Calculated properties

r²SCAN predicts that ZnNi5V4O16 (C2/m) has an energy of formation of -2.00 eV/atom. r²SCAN gives SrNiZnAl2 (I4mm) (at the lattice parameters of SrPtZnAl2) a calculated band gap of 0.00 eV. optB86b-vdW gives In2BiS (R-3m) a calculated band gap of 0.00 eV. PET-MAD-S 1.6 (machine-learned potential) predicts that RbIn2ClBr2 (I4/mmm) has an elastic constant C11 of 26.98 GPa, an elastic constant C12 of 20.71 GPa, an elastic constant C13 of 6.84 GPa, an elastic constant C33 of 36.31 GPa and an elastic constant C44 of -1.66 GPa.